{"formula": "Al₃Au₂PtZr₂Hf", "sg": "Amm2", "case": "-4.5% biaxial strain parallel to (001)", "xc": "SevenNet-0 (machine-learned potential)", "energy relative to the unstrained cell [meV/atom]": 18.87, "mean in-plane stress, positive in tension [GPa]": -3.419}
{"formula": "PbGe3C2", "sg": "P3m1", "case": "-1.5% biaxial strain in the (11-20) plane", "xc": "CHGNet 0.3.0 (machine-learned potential)", "remark": "doubtful: it relaxed to a cell whose proportions differ from the given one's by over 8%", "energy relative to the unstrained cell [meV/atom]": 2.401, "mean in-plane stress, positive in tension [GPa]": -1.146}
{"formula": "ordered In₀.₅Ga₀.₂₅Al₀.₂₅P", "sg": "R3m", "case": "+1.6% (0001) biaxial strain, out-of-plane dimension fixed", "xc": "PET-OMAD-S (machine-learned potential)", "energy relative to the unstrained cell [meV/atom]": 6.016, "mean in-plane stress, positive in tension [GPa]": 2.558}
{"formula": "alpha-lithium antimonide", "case": "+3.6% biaxial strain parallel to (0001)", "xc": "LDA", "energy relative to the unstrained cell [meV/atom]": 13.75, "mean in-plane stress, positive in tension [GPa]": 3.079}
{"formula": "MgPbSnTe3", "sg": "P3m1", "case": "+3% uniaxial strain along [0001]", "xc": "LDA", "energy relative to the unstrained cell [meV/atom]": 3.960, "uniaxial stress, positive in tension [GPa]": 1.544}
{"formula": "MgAl10O16", "sg": "R3m", "case": "+1.6% uniaxial strain along [1-100], other dimensions held", "xc": "r2SCAN", "energy relative to the unstrained cell [meV/atom]": 2.795, "uniaxial stress, positive in tension [GPa]": 6.455}
{"formula": "ordered In₀.₄Ga₀.₆N", "sg": "R3m", "case": "+1% uniaxial deformation along [112̄0]", "xc": "PET-MAD-S 1.6 (machine-learned potential)", "energy relative to the unstrained cell [meV/atom]": 0.810, "uniaxial stress, positive in tension [GPa]": 2.021}
{"formula": "niobium arsenide", "sg": "I4₁md", "case": "strained +2.25% in shear between [100] and [001]", "xc": "MACE-MPA-0 (machine-learned potential)", "energy relative to the unstrained cell [meV/atom]": 2.575, "shear stress [GPa]": 2.098}